First-principles data

| Compound | Space group | System | Method | Remark | Result |
|---|---|---|---|---|---|
| Cd3HgSSe3 | P3m1, trigonal | - | Stillinger-Weber (force field) | - | c44 26.85 GPa; ν_H 0.277; longitudinal sound speed in the polycrystalline material 3.929 km s⁻¹; transverse elastic wave velocity in the polycrystal 2.183 km s⁻¹; θ_D from elastic constants 241.2 K |
| NaKSe | Cmme | - | DFT-PBEsol | - | calculated band-gap energy 1.10 eV |
| Pt4Ni5 | C2/m | spins alternating (010) planes | DFT-PBEsol | doubtful: the run may have ended in a false, metastable or unconverged electronic or spin state | average volume per atom 12.6 Å3/atom |
| In2Al5As6Sb | R3m, rhombohedral | +1.5% uniaxial strain along [1-100], other dimensions held | DFT-PBEsol | - | strain-induced change in total energy 1.675 meV per atom; uniaxial stress (tension positive) 1.525 GPa |
| CaGeO3 wollastonite | - | +2.4% biaxial strain in the (001) plane | DFT-HSE06 | - | calculated band-gap energy 5.19 eV |
| Cs2Cu2ZrTe4 | C222, orthorhombic | -1.5% biaxial strain in the (001) plane | DFT-HSE06 | - | calculated band-gap energy 1.95 eV |
| Ru7Co | Fm-3m, cubic | +0.8% biaxial strain in the (001) plane | TASK | - | near-Fermi-level density of states (DOS, window half-width ≈ 0.2 eV) 1.006 states/eV per atom |
| Ru11Si5 | Pm-3m, cubic | on the lattice of Fe11Si5 | DFT (LDA) | - | near-Fermi-level density of states (DOS, window half-width ≈ 0.4 eV) 0.732 states/eV per atom |